DFT results

Within PET-OMAD-S (machine-learned potential), Ta4AsP3 (space group C2) is found to have a shear modulus (Hill average) of 104.4 GPa, a Young's modulus (Hill average) of 266.2 GPa, a highest zone-centre vibration of the computed cell of 403.1 cm⁻¹, an energy of mixing from TaAs and TaP in the I41md structure of 9.409 meV/atom, a Poisson's ratio (Hill average) of 0.275 and a longitudinal speed of sound in a polycrystal of 5.370 km/s. Zr4AuP (101) (space group P4/mcc, No. 124) (slab thickness = 4.1 Å) was studied in PBEsol, where its density of states within about 0.2 eV of the Fermi level equals 1.051 states/eV per atom. A Sb atom occupying a C lattice site in Si4GeC3 (space group P-43m, No. 215) (1-in-12 replacement) was studied in PBE (remark: doubtful), where its substitution energy equals 1.4 eV. Within PBE, Te-I (0001) (slab thickness = 9.9 Å) is found to have a surface energy of 0.3 J/m2. Within PET-MAD-S 1.6 (machine-learned potential), a Sb atom occupying a P lattice site in zinc-blende GaP (1-in-16 replacement) is found to have a substitution energy of 1.1 eV. Within PBEsol+D3, neutral antisite S on the Zn sublattice (site 5 of 5) in ZnS (space group Cm, No. 8) (30-atom supercell, Zn-rich conditions) is found to have a formation energy of 5.2 eV. Within PBE+D3(BJ), a freestanding sheet of CdSnS2 (space group R3m, No. 160) (layer count 1) is found to have a mean distance to the nearest neighbour of 2.551 Å, a height between the outermost atoms of 4.875 Å and a lattice constant a of 4.083 Å. GeSi2N4 (010) (space group P2_1/m, No. 11) (slab thickness = 4.4 Å) was studied in revPBE, where its ionization potential equals 5.8 eV. A film, in (010) orientation, of TiSi (t ≈ 8 Å, outermost Ti atoms replaced with Hf) was studied in PBEsol, where its mean distance to the nearest neighbour equals 2.623 Å, its height between the outermost atoms equals 6.723 Å and its distance from a replaced site to the nearest atom of the rest of the film equals 2.629 Å. CoPt2Ni (space group P2/m, No. 10) was studied in optB88-vdW, where its density of states within about 0.4 eV of the Fermi level equals 1.334 states/eV per atom, its spin polarisation near the Fermi level equals -43.12 % and its largest spin moment on one atom equals 1.825 μB. Within PET-MAD-S 1.6 (machine-learned potential), TiMoN2 (space group P-6m2, No. 187) is found to have an elastic constant C44 of 168.7 GPa. MgO (space group P4_2/mnm, No. 136) was studied in HSE06@PBE, where its calculated band gap equals 4.9 eV. When MgO (Fm-3m) is measured, the band gap is 8.0 eV (probably optical gap). The (110) facet of orthorhombic tridymite (SiO2) (space group C222_1, No. 20) (slab thickness = 13.2 Å) was studied in HSE06, where its calculated band gap equals 3.2 eV. In experiments on bulk SiO2 (quartz, P3121), the band gap is 9.0 eV (approximate). CuScSe2 (110) (space group I-42d, No. 122) (slab thickness = 8.0 Å) was studied in r²SCAN, where its electron affinity equals 5.0 eV. W (space group Im-3m, No. 229) was studied in revPBE, where its density of states within about 0.2 eV of the Fermi level equals 0.445 states/eV per atom and its mean Fermi velocity equals 7.871 10⁵ m/s. HfZrC2 (space group Pmmn, No. 59) was studied in PBEsol, where its volume equals 12 Å³/atom.